Computed values

Within mTASK, Ga2Si2S5O in Cm is found to have a hole effective mass (harmonic mean over directions) of 0.696 mₑ.

Cu2AuGaSe4 in I-42m (+1% biaxial strain in the (100) plane) was studied in r2SCAN, where its unit-cell edge length c equals 11.16 Å, its volumetric mass density equals 6.615 g/cm3, its average nearest-neighbor distance equals 2.412 Å, its shortest Au–neighbor distance in the first coordination shell equals 2.554 Å, its longest center-to-vertex distance in the Au coordination polyhedron equals 2.554 Å and its strain along the (100) plane normal equals -1.716 %.

K2GeBr6 in No. 87 was studied in PBEsol, where its me* equals 0.45 mₑ.

Within MACE-MPA-0 (machine-learned potential), NpAu2Ge2 in I4/mmm (remark: not the ground state) is found to have a compression modulus of 92 GPa.

Within EAM (force field), Ti4MoCo3 in P4/mmm is found to have a volume of 15 Å3/atom.

Ba3SiS in No. 74 was studied in r2SCAN, where its volumetric mass density equals 3.866 g/cm3, its average nearest-neighbor distance equals 3.117 Å, its cell length a equals 8.281 Å, its b-axis lattice constant equals 12.11 Å, its unit-cell edge length c equals 8.088 Å and its average distance from the S site to its 6 nearest neighbors equals 3.107 Å.

AlGa2InSb4 in No. 111 was studied in SOGGA11 (remark: doubtful: the gap is so narrow that the bands may be inverted), where its hole effective mass (harmonic mean over directions) equals 0.073 mₑ.

Within PBEsol, InZnScY in No. 216 is found to have a DOS within ~0.4 eV of EF of 0.695 states/eV per atom.

Ga4Al3N4P3 in No. 44 (uniaxial strain ε = +3% along [010]) was studied in r2SCAN+rVV10, where its calculated energy band gap equals 0.3 eV.

TaZrK2O6 in No. 225 was studied in r2SCAN, where its volume equals 14 Å3/atom.

AlGaAgNaO4 in No. 5 was studied in SevenNet-l3i5 (machine-learned potential), where its formation enthalpy equals -1.9 eV/atom.

FeTiSi2 in No. 225 (same cell size and shape as MnFeSi2) was studied in HSE06, where its DOS within ~0.2 eV of EF equals 0.305 states/eV per atom, its degree of spin polarisation around EF equals 32.82 % and its maximum spin magnetic moment on a single atom equals 1.244 Bohr magnetons.

Tl3HgIr4 in No. 123 was studied in MACE-MPA-0 (machine-learned potential), where its stiffness matrix element C44 equals 52.66 GPa, its Poisson's ratio from the Hill-averaged bulk and shear moduli equals 0.396, its polycrystalline P-wave velocity equals 3.405 km/s, its transverse sound velocity vt of the polycrystalline aggregate equals 1.413 km/s and its Debye temperature from elastic wave velocities equals 181.6 K.

Within PBEsol, Cs2LiRhF6 in P-3m1 (+2% uniaxial strain along [11-20], other dimensions held) is found to have a calculated energy band gap of 2.2 eV.

Within r2SCAN+D3(BJ)-ATM, Hf3NbO8 in Cmmm (+2% uniaxial strain along [001], other dimensions held) (remark: doubtful: a missing or small moment may come from starting with too little spin, or none) is found to have a DOS within ~0.4 eV of EF of 0.407 states/eV per atom.

C4H6N2Te2Ge in No. 59 (pressure: 1 GPa) was studied in HSE06+D3(BJ), where its calculated energy band gap equals 3.2 eV.

Co2RhNiMg4Sb4 in No. 23 was studied in HISS, where its calculated energy band gap equals 0.0 eV.

Within r2SCAN, AgY4Mg3 in No. 123 ((110) biaxial strain, ε = -1%) is found to have a volume of 26 Å3/atom.

Xe in Fm-3m was studied in HSE06+BSE, where its ground-state direct-exciton binding energy equals 1.573 eV, its optical gap (lowest bright exciton) equals 5.809 eV and its n_BSE(589 nm) equals 1.599. Measurements on Xe (solid, Fm-3m) find an exciton binding energy of 1 eV (single crystal, n=1 Frenkel exciton) and a refractive index of 1.49 (at 488 nm, 60 K).

Within PBEsol, cubic FeBaO3 in No. 221 (uniaxial strain ε = +1.2% along [001]) is found to have a DOS within ~0.2 eV of EF of 0.224 states/eV per atom, a degree of spin polarisation around EF of -17.38 %, a maximum spin magnetic moment on a single atom of 2.719 Bohr magnetons, a strain energy Es of 1.037 meV/atom and a uniaxial stress σ (positive in tension) of 2.276 GPa.

Within PET-MAD-S 1.6+D3(BJ) (machine-learned potential), LaBaS2F in No. 129 is found to have a volume of 26 Å3/atom.

Within r2SCAN, HgGeO3 in No. 167 is found to have a volume of 11 Å3/atom.

Ta2SrO6 in No. 123 was studied in TPSS, where its optical absorption threshold at 10 per micron equals 3.461 eV, its reflectance at 589 nm equals 16.97 %, its index of refraction at 589 nm equals 2.401, its k at 589 nm equals 0.000, its index of refraction at 193 nm equals 1.106 and its k at 193 nm equals 1.627.

Within rSCAN, PtCo3Fe4B4 in No. 38 (remark: doubtful: it includes the strain energy of another functional's geometry) is found to have a formation enthalpy of -0.2 eV/atom.

Within LDA (VWN), cubic perovskite ZnAgF3 is found to have a calculated energy band gap of 1.3 eV.

SnZnCu2S4 in No. 82 (pressure: 8 GPa) was studied in PBEsol, where its me* equals 0.08 mₑ.

Within r2SCAN+D3(BJ), BaAs2Nb2O9 in I4/mmm is found to have a volume of 13 Å3/atom.

Within r2SCAN+rVV10, Pt2VS6 in No. 148 (antiferromagnetic order between adjacent (10-11) planes) (remark: doubtful: the cells may differ in a second way, such as a distortion that only some of them made, so their differences needn't come from the stated change) is found to have a total energy referenced to the ferromagnetically initialised calculation of -44.76 meV per V atom.

Within LDA, B2 AlCo is found to have a DOS within ~0.2 eV of EF of 0.441 states/eV per atom, an average Fermi velocity of 2.947 10⁵ m/s, a G_VRH of 125.6 GPa, a Young's modulus (Voigt–Reuss–Hill average) of 313.6 GPa, a stiffness matrix element C11 of 322.2 GPa and a stiffness matrix element C12 of 150.2 GPa. Experiment gives it a Young's modulus of 300 GPa.

Within HSE06+D3, Si2S3Se in No. 2 (P-1 ordering, 0% unlike pairs) is found to have a volumetric mass density of 2.362 g/cm3, an average nearest-neighbor distance of 2.150 Å, a cell length a of 6.515 Å, a b-axis lattice constant of 6.503 Å and a unit-cell edge length c of 7.916 Å.

Bi2SrO6 in No. 162 was studied in r2SCAN (remark: doubtful: two programs disagree under PBEsol), where its k at 589 nm equals 0.069.

Within SevenNet-0 (machine-learned potential), BiPd12Y2P in No. 139 is found to have a lowest optical-branch frequency at the BZ center (negative for an imaginary mode) of -100.8 cm-1.